compound; case; method; shortest Cu-N distance (centre to ligand) [Å]; longest Cu-N distance (centre to ligand) [Å]; intrinsic atomic orbital charge on the central Cu [e]; Bader charge on the central Cu [e]
gaseous Cu(iPr-amd)2; iPr-amd: N,N'-diisopropylacetamidinato; PBE0-D3(BJ); 1.982; 2.010; 1.15; 1.08